[r2SCAN meta-GGA] palladium(II) metaarsenate (PdAs2O6) (P-31m): mean phonon frequency (Pd) = 155 cm-1, mean phonon frequency (As) = 315 cm-1, mean phonon frequency (O) = 516 cm-1
[r2SCAN+rVV10] InAsTe3 (P21/m): mean phonon frequency (In) = 95 cm-1, mean phonon frequency (As) = 118 cm-1, mean phonon frequency (Te) = 93 cm-1
[r2SCAN meta-GGA] ErCo(CN)6 (P63/mmc): mean phonon frequency (Er) = 138 cm-1, mean phonon frequency (Co) = 359 cm-1, mean phonon frequency (C) = 747 cm-1, mean phonon frequency (N) = 550 cm-1
[r2SCAN+rVV10] Ba12FeSi3S20 (Pm): mean phonon frequency (Ba) = 85 cm-1, mean phonon frequency (Fe) = 230 cm-1, mean phonon frequency (Si) = 408 cm-1, mean phonon frequency (S) = 210 cm-1
[r2SCAN meta-GGA] ZnInRhO4 (Imma): mean phonon frequency (Zn) = 173 cm-1, mean phonon frequency (In) = 181 cm-1, mean phonon frequency (Rh) = 253 cm-1, mean phonon frequency (O) = 464 cm-1
[r2SCAN meta-GGA] VPd3 (Pm-3m): mean phonon frequency (V) = 170 cm-1, mean phonon frequency (Pd) = 142 cm-1
[r2SCAN meta-GGA] Ca2MoN3 (P-1): mean phonon frequency (Ca) = 198 cm-1, mean phonon frequency (Mo) = 269 cm-1, mean phonon frequency (N) = 455 cm-1
[r2SCAN meta-GGA] Na2Er2B2TeO10 (P21/c): mean phonon frequency (Na) = 168 cm-1, mean phonon frequency (Er) = 144 cm-1, mean phonon frequency (B) = 902 cm-1, mean phonon frequency (Te) = 263 cm-1, mean phonon frequency (O) = 483 cm-1
[r2SCAN meta-GGA] Ca2HfZrO6 (P21/c): mean phonon frequency (Ca) = 208 cm-1, mean phonon frequency (Hf) = 161 cm-1, mean phonon frequency (Zr) = 232 cm-1, mean phonon frequency (O) = 404 cm-1
[r2SCAN+U] MgMn3O7 (R-3): mean phonon frequency (Mg) = 324 cm-1, mean phonon frequency (Mn) = 346 cm-1, mean phonon frequency (O) = 494 cm-1
[r2SCAN+U] CaVO2 (R-3m): mean phonon frequency (Ca) = 261 cm-1, mean phonon frequency (V) = 244 cm-1, mean phonon frequency (O) = 407 cm-1
[r2SCAN+U] MnNb4O12 (P1): mean phonon frequency (Mn) = 338 cm-1, mean phonon frequency (Nb) = 240 cm-1, mean phonon frequency (O) = 442 cm-1